Simulation summary

Calculations on In7P4As2Sb [#160] with PBEsol yield an atomic volume of 27 Å³ per atom.
Calculations on Mg2BeHgTe4 [P-42m] with PBEsol (remark: doubtful) yield a mean high-frequency relative permittivity of 8.079 and a polarization-averaged long-wavelength refractive index of 2.842.
Calculations on Ge3Sn2SeTe4 [#107] with r²SCAN+SOC yield a ΔH_f of -0.1 eV/atom.
Calculations on Ca2ThS4 [Cmmm] (-4.5% uniaxial strain along [001], other dimensions held) with LDA yield a strain-induced change in total energy of 18.97 meV per atom and an axial stress under uniaxial loading (tensile positive) of -5.281 GPa.
Calculations on AlLaNi2As2 [P-3m1] with r2SCAN yield an atomic volume of 17 Å³ per atom.
Calculations on La3AlO [Pm-3m] with r²SCAN-L yield an atomic volume of 25 Å³ per atom.
With HSE06, we obtain for AlB2-type vanadium diboride [#191] a min. optical phonon freq. at Γ (imag. as negative) of 485.0 1/cm.
Calculations on NiAl5 [#12] with EAM (force field) (remark: without LO-TO splitting) yield a highest optical phonon frequency at Γ of 315 1/cm.